Calculated properties

According to r2SCAN+U, CeVSbO6 (P-31c) has a V/N of 12.7 Å3/atom.
At the r2SCAN+rVV10 level, Br$_{6}$GeK$_{2}$Pb (No. 146) shows a V/N of 34.5 Å3/atom.
According to r2SCAN meta-GGA, Co$_{2}$Mg$_{2}$Si (No. 127) has a V/N of 14.3 Å3/atom.
According to r2SCAN+U+rVV10, AgBr$_{4}$Cu (No. 15) has a V/N of 26.9 Å3/atom.
According to r2SCAN meta-GGA, Ca$_{2}$InPd$_{2}$ (No. 15) has a V/N of 22.9 Å3/atom.
According to r2SCAN+U, CdF$_{9}$Mn$_{2}$Tl$_{3}$ (No. 164) has a V/N of 15.8 Å3/atom.
At the r2SCAN meta-GGA level, Ca$_{2}$CuPt$_{3}$Sn$_{4}$ (No. 115) shows a V/N of 22.1 Å3/atom.
At the r2SCAN meta-GGA level, AsHf$_{4}$Ni (No. 97) shows a V/N of 18.4 Å3/atom.